| Formula | Case | Theory | Remark | Result |
|---|---|---|---|---|
| amorphous Ga-Zn mixed oxide with a molar Ga-to-Zn ratio of 5:1 | O vacancy holding one H (charge 0; as H on metal; the missing O was bonded to 3 Ga and 1 Zn; nearest metals Ga at 1.6 Å, Ga at 1.9 Å, Ga at 2.3 Å, Zn at 2.7 Å and Ga at 3.4 Å) | r²SCAN | not checked against measurements; a learned potential made the glass; this form is never the stable one in HSE06 | standard deviation of the whole ESR pattern from In, Ga and H hyperfine splittings 89.7 mT; standard deviation of the whole ESR pattern from In, Ga and H hyperfine splittings (without the nucleus that adds most) 28.4 mT; participation ratio of the spin (as a share of a cell of about 170 atoms) 0.039 |
| the reaction Cu(Me-amd)* + O* → Cu(CH3NC(CH3)NCH2)* + OH* on Cu(111) | Me-amd: N,N'-dimethylacetamidinate | RPBE//rev-vdW-DF2 | this method puts whole depositions too far uphill | reaction energy (each species adsorbed separately) -0.08 eV |